| compound | space group | case | method | remark | calculated electronic band gap [eV] |
|---|---|---|---|---|---|
| Cd$_3$CaO$_4$ (cadmium calcium oxide) | No. 65 | - | PBE0 | - | 2.21 |
| ZrNbSiGe | No. 47 | ε$_{biax}$ = +1% in the (100) plane | PBEsol | - | 0.00 |
| Ir-Ga compound Ir$_7$Ga$_3$ | No. 12 | lattice parameters set to Co$_7$Ga$_3$ values | HSE06 | - | 0.00 |
| Mg-Ru-Ga compound MgRu$_4$Ga$_3$ | No. 166 | lattice parameters set to MgCo$_4$Ga$_3$ values | r2SCAN | - | 0.00 |
| AgBiSb$_2$Te$_4$ | No. 47 | - | PBEsol | - | 0.00 |
| WNb$_2$S$_2$Te$_4$ | No. 156 | - | r2SCAN | - | 0.00 |
| Ti$_8$Al$_4$CN$_3$ | No. 164 | uniaxial [1$\bar{1}$00] strain of -3%, laterally clamped | LDA | - | 0.00 |
| C28H22O2S4 | P21/c | at 2 GPa | optB88-vdW | - | 1.02 |
| Pd2BiTe | P-6m2 | +2.4% uniaxial strain along [1-100], other dimensions held | HSE06 | - | 0.00 |
| Sc-Li-Ga compound Sc$_2$LiGa$_2$ | No. 127 | - | SCAN | - | 0.00 |
| Hg$_2$Pb$_3$SnS$_6$ (mercury lead tin sulfide) | No. 156 | - | TM | - | 0.19 |
| TiCo4Al5 | P4/mmm | - | HSE06 | - | 0.00 |
| Ba$_2$ZnSeO$_6$ | No. 225 | - | HSEsol | - | 1.10 |
| Cr-Mn-Fe compound CrMn$_2$Fe | No. 225 | - | LDA (VWN) | doubtful | 0.00 |
| ethylene glycol (C$_2$H$_6$O$_2$) | - | - | LC-ωPBE | - | 13.27 |
| AuSi4Sb2 | C2/m | - | HISS | - | 0.00 |
| Pb$_2$Mg$_2$SSe$_3$ | No. 156 | - | r2SCAN | - | 1.37 |
| BaNiTe$_2$O$_8$ | No. 148 | uud spin arrangement | PBEsol0 | - | 3.10 |
| InB3P4 | P3m1 | - | LDA | - | 0.00 |
| zinc metasilicate | No. 72 | - | DD-r2SCANH | doubtful: a label or description may not fit the structure that was computed | 7.77 |
| Sc-Pd-Zn-In compound Sc$_2$Pd$_4$ZnIn | No. 12 | C2/m ordered phase | r2SCAN | - | 0.00 |
| ZnInN (zinc indium nitride) | No. 129 | - | revTPSS | - | 0.00 |
| Co-Ni-Ag compound Co$_8$NiAg | No. 156 | ε$_{biax}$ = +2% in the (11$\bar{2}$0) plane | r2SCAN | - | 0.00 |
| Cu$_2$ZnO$_4$ (copper zinc oxide) | No. 227 | - | HSE12s | - | 1.87 |